## Ba2CrRuO6 (Fm-3m), gap: own, wavelength: 589, thickness: 500
r2SCAN+U results
birefringence at 589 nm: 0.000